Calculated properties

MACE-MPA-0 (machine-learned potential) gives TaNb2Ru6Pt3 [C2/m] a S-wave velocity of the polycrystalline material of 3.211 km/s and a Debye characteristic temperature from elastic data of 430.1 K.
PBEsol gives Rb2CaThTe4 [P2/m] a S-wave velocity of the polycrystalline material of 1.686 km/s and a Debye characteristic temperature from elastic data of 166.1 K.
PET-OMat-S (machine-learned potential) predicts that NiRhCu8 [P2/m] has a S-wave velocity of the polycrystalline material of 2.526 km/s and a Debye characteristic temperature from elastic data of 368.9 K.
PBEsol predicts that Ga2B4N3P3 [C222] has a S-wave velocity of the polycrystalline material of 5.263 km/s and a Debye characteristic temperature from elastic data of 797.0 K.
PBEsol gives Al6PAs4Sb [P3m1] a S-wave velocity of the polycrystalline material of 3.182 km/s and a Debye characteristic temperature from elastic data of 368.9 K.
PBEsol predicts that Fe2Ga2Ge [P-3m1] (remark: not the ground state) has a S-wave velocity of the polycrystalline material of 2.852 km/s and a Debye characteristic temperature from elastic data of 394.9 K.
PET-OMAD-S (machine-learned potential) gives CaMgCdSb2 [Cm] a S-wave velocity of the polycrystalline material of 2.175 km/s and a Debye characteristic temperature from elastic data of 238.0 K.
MEAM (force field) gives MnFeCo2Ni8 [Fmm2] a S-wave velocity of the polycrystalline material of 3.067 km/s and a Debye characteristic temperature from elastic data of 456.7 K.
SevenNet-l3i5 (machine-learned potential) predicts that Ca4AlGa3O10 [Fmm2] has a S-wave velocity of the polycrystalline material of 3.688 km/s and a Debye characteristic temperature from elastic data of 527.7 K.
PBEsol gives Sb4Te4SeS3 [P1] a S-wave velocity of the polycrystalline material of 1.444 km/s and a Debye characteristic temperature from elastic data of 157.1 K.
PBEsol predicts that Pt2Ni2AgIrAl6 [I4mm] has a S-wave velocity of the polycrystalline material of 2.391 km/s and a Debye characteristic temperature from elastic data of 336.3 K.
Stillinger-Weber (force field) gives CdHg3SeS2Te [Cm] a S-wave velocity of the polycrystalline material of 1.738 km/s and a Debye characteristic temperature from elastic data of 191.4 K.
PET-OMat-S (machine-learned potential) gives AgInSeS [Pm] a S-wave velocity of the polycrystalline material of 1.550 km/s and a Debye characteristic temperature from elastic data of 172.4 K.
PET-OMat-S (machine-learned potential) gives ordered Zr0.5Ti1.5Pd [Amm2] a S-wave velocity of the polycrystalline material of 2.462 km/s and a Debye characteristic temperature from elastic data of 318.9 K.
HSE06 gives Ta2WB6 [R-3m] a S-wave velocity of the polycrystalline material of 4.007 km/s and a Debye characteristic temperature from elastic data of 636.4 K.
PBEsol gives SrPbHf2O6 [Imm2] a S-wave velocity of the polycrystalline material of 2.976 km/s and a Debye characteristic temperature from elastic data of 413.6 K.
PBEsol predicts that Fe3Al2Ge [P-3m1] has a S-wave velocity of the polycrystalline material of 4.071 km/s and a Debye characteristic temperature from elastic data of 598.7 K.
HSE06 gives Sc4CuRuAg4 [Cmmm] a S-wave velocity of the polycrystalline material of 2.284 km/s and a Debye characteristic temperature from elastic data of 291.0 K.
PBEsol gives Sn2Ge3S2Te3 [Cm] a S-wave velocity of the polycrystalline material of 1.983 km/s and a Debye characteristic temperature from elastic data of 223.9 K.
HSE06 predicts that Na2YAsO4 [P2/m] has a S-wave velocity of the polycrystalline material of 3.624 km/s and a Debye characteristic temperature from elastic data of 510.4 K.
PBEsol gives ordered ZnS0.2Te0.8 [Imm2] a S-wave velocity of the polycrystalline material of 2.149 km/s and a Debye characteristic temperature from elastic data of 241.2 K.
r2SCAN predicts that CaMg5N2Bi2 [I4/mmm] has a S-wave velocity of the polycrystalline material of 3.273 km/s and a Debye characteristic temperature from elastic data of 410.3 K.
Stillinger-Weber (force field) predicts that Hg2Zn3CdSe6 [P1] has a S-wave velocity of the polycrystalline material of 1.970 km/s and a Debye characteristic temperature from elastic data of 223.7 K.
r2SCAN predicts that Fe6SbSi [P4/mmm] (remark: doubtful: it relaxed to a cell whose proportions differ from the given one's by over 8%) has a S-wave velocity of the polycrystalline material of 2.118 km/s and a Debye characteristic temperature from elastic data of 305.5 K.